First-principles data

r²SCAN+rVV10 gives Br2 Cl1 Cs3 (Immm) a valence-band separation E_v1 − E_v2 of 0.00 eV.

r²SCAN gives Ag1 Pt2 Se4 (P2/m) a valence-band separation E_v1 − E_v2 of 0.31 eV.

r²SCAN predicts that K3 Li1 O7 P2 (C222₁) has a valence-band separation E_v1 − E_v2 of 0.00 eV.

r²SCAN+rVV10 gives Cl3 Pm2 (C2/m) a valence-band separation E_v1 − E_v2 of 0.29 eV.

r²SCAN predicts that BaAu2O2 (I41/amd) has a valence-band separation E_v1 − E_v2 of 0.00 eV.

r²SCAN+rVV10 gives SrDyAgSe3 (P21/m) a valence-band separation E_v1 − E_v2 of 0.21 eV.

r²SCAN+rVV10 predicts that Ca1 I1 La1 O2 (P2₁/m) has a valence-band separation E_v1 − E_v2 of 0.00 eV.

r²SCAN+rVV10 gives NbHS2 (R3m) a valence-band separation E_v1 − E_v2 of 1.05 eV.

r²SCAN+rVV10 predicts that C20 F14 S2 (C2/m) has a valence-band separation E_v1 − E_v2 of 0.51 eV.

r²SCAN+rVV10 predicts that Ce2 Cs2 Se5 (Cmce) has a valence-band separation E_v1 − E_v2 of 0.00 eV.

r²SCAN+rVV10 gives ordered Rb₀.₅K₀.₅Cl₃ (P2/m) a valence-band separation E_v1 − E_v2 of 0.00 eV.

r²SCAN predicts that Ag2 S4 Sb1 Y1 (P2/m) has a valence-band separation E_v1 − E_v2 of 0.98 eV.

r²SCAN+rVV10 predicts that Ca3 Cl8 Ge1 (R-3m) has a valence-band separation E_v1 − E_v2 of 1.17 eV.

r²SCAN+rVV10 gives Pb3As2Te6 (R-3m) a valence-band separation E_v1 − E_v2 of 0.18 eV.

r²SCAN gives RbK2PdF5 (P4/mbm) a valence-band separation E_v1 − E_v2 of 0.00 eV.

r²SCAN+rVV10 predicts that Cl8 Na3 Sn1 Tl3 (R-3m) has a valence-band separation E_v1 − E_v2 of 0.72 eV.

r²SCAN gives 1:2 ordered perovskite barium magnesium tantalate a valence-band separation E_v1 − E_v2 of 0.00 eV.

r²SCAN+rVV10 predicts that Br6 Pb2 Pd1 (P2₁/c) has a valence-band separation E_v1 − E_v2 of 0.14 eV.

r²SCAN+rVV10 gives C17H15CdNO6 (C2/c) a valence-band separation E_v1 − E_v2 of 0.00 eV.

r²SCAN+rVV10 predicts that Rb2ZnP2Se6 (P-1) has a valence-band separation E_v1 − E_v2 of 0.02 eV.

r²SCAN predicts that magnesium titanate (MgTiO₃) (I4/mcm) has a valence-band separation E_v1 − E_v2 of 0.00 eV.

r²SCAN gives yttrium metaphosphate (YP₃O₉) (C222₁) a valence-band separation E_v1 − E_v2 of 0.00 eV.

r²SCAN predicts that scheelite-type CsTcO4 (I41/a) has a valence-band separation E_v1 − E_v2 of 0.00 eV.

r²SCAN predicts that α-sodium monouranate has a valence-band separation E_v1 − E_v2 of 0.13 eV.